Calculated properties

Nb2MoN3 (P-6m2), cell parameters taken from W2MoN3; PBE; near-Fermi-level density of states (DOS, window half-width ≈ 0.2 eV) 0.358 states/eV per atom
La2GaAl2As (Imm2), (001) in-plane biaxial strain of +1.6%; PBEsol; near-Fermi-level density of states (DOS, window half-width ≈ 0.2 eV) 0.248 states/eV per atom; elastic strain energy 4.287 meV atom⁻¹; mean in-plane stress (negative in compression) 1.854 GPa
IrPtGeSi (Pmn21); PBEsol; near-Fermi-level density of states (DOS, window half-width ≈ 0.2 eV) 0.141 states/eV per atom
NbMoSe2Te2 (P-6m2); LDA (remark: doubtful: the average over energy may be far from the value at the Fermi level itself, and can even change the other way); near-Fermi-level density of states (DOS, window half-width ≈ 0.2 eV) 0.804 states/eV per atom
rocksalt lanthanum monoarsenide; LDA (remark: doubtful); near-Fermi-level density of states (DOS, window half-width ≈ 0.2 eV) 0.119 states/eV per atom
TaWS4 (P-6m2); SCAN; near-Fermi-level density of states (DOS, window half-width ≈ 0.2 eV) 0.376 states/eV per atom
Mg3Lu (Pm-3m); LDA; near-Fermi-level density of states (DOS, window half-width ≈ 0.2 eV) 0.798 states/eV per atom; average band velocity magnitude at EF 5.269 10⁵ m/s
cobalt monoaluminide (CoAl) (Pm-3m), cell parameters taken from IrAl; r2SCAN; near-Fermi-level density of states (DOS, window half-width ≈ 0.2 eV) 0.589 states/eV per atom; average band velocity magnitude at EF 4.393 10⁵ m/s; DOS spin polarization near EF 23.41 %; arithmetic mean of the Voigt and Reuss shear moduli 57.73 GPa; Hill Young's modulus EH 125.8 GPa; second-order elastic constant C11 90.06 GPa [experiment: unstrained CoAl (B2, Pm-3m): Young's modulus = 294 GPa]
BaCuZrO4 (I4mm), 2 GPa; PBEsol (remark: doubtful); near-Fermi-level density of states (DOS, window half-width ≈ 0.2 eV) 0.101 states/eV per atom
AuCu2AsSe3S (Cm), +3% strain applied along the [001] axis; PBEsol+D3(BJ); near-Fermi-level density of states (DOS, window half-width ≈ 0.2 eV) 0.566 states/eV per atom
Pd2GeSi (Pmn21), (001) in-plane biaxial strain of -0.75%; rSCAN; near-Fermi-level density of states (DOS, window half-width ≈ 0.2 eV) 0.243 states/eV per atom
HfTiCN (R3m), cell parameters taken from HfZrCN; PBEsol; near-Fermi-level density of states (DOS, window half-width ≈ 0.2 eV) 0.350 states/eV per atom; average band velocity magnitude at EF 5.785 10⁵ m/s; intraband plasma frequency ωp (isotropic average) 5.608 eV; basal-plane Drude plasma energy ħω_p 5.735 eV; free-carrier plasma energy in the c direction 5.344 eV; bulk resistivity × MFP, directional mean 10.20 10⁻¹⁶ Ω m²